formula & system & theory & remark & result \\
\hline
the reaction CO2* → CO* + O* on Mo(110) precovered with 10.7 CO per nm² & 1.12 nm² cell & harmonic transition-state theory on r2SCAN+rVV10//rev-vdW-DF2 & the same calculation in rev-vdW-DF2 missed its lab check on clean surfaces' barriers; the saddle is mainly another motion than the bond's breaking & log10 of the forward rate constant in s⁻¹ at 200 °C 11.1; log10 of the forward rate constant in s⁻¹ at 300 °C 10.9; log10 of the forward rate constant in s⁻¹ at 400 °C 10.8; log10 of the backward rate constant in site⁻¹ s⁻¹ at 300 °C and unit coverages 1.2 \\
C–H bond scission of adsorbed CH to C* and H* on Ru(10-15) & - & harmonic transition-state theory on rev-vdW-DF2 & this method missed its lab check on barriers & log10 of the forward rate constant in s⁻¹ at 200 °C 5.1; log10 of the forward rate constant in s⁻¹ at 300 °C 6.5; log10 of the forward rate constant in s⁻¹ at 400 °C 7.5; log10 of the backward rate constant in site⁻¹ s⁻¹ at 300 °C and unit coverages 5.5 \\
the reaction Rh(hfac)(CO)2* + O* → Rh(hfac)(CO)* + CO2* on Rh(111) & hfac: hexafluoroacetylacetonate & harmonic transition-state theory on rev-vdW-DF2 & this method missed its lab check on barriers; the saddle is only one stage's, and another may be higher; DFT didn't follow the whole path & log10 of the forward rate coefficient in s⁻¹ per surface site at 200 °C, for unit coverages of the reactants -1.6; log10 of the forward rate coefficient in s⁻¹ per surface site at 300 °C, for unit coverages of the reactants 0.9; log10 of the forward rate coefficient in s⁻¹ per surface site at 400 °C, for unit coverages of the reactants 2.7; log10 of the backward rate constant in site⁻¹ s⁻¹ at 300 °C and unit coverages 7.7 \\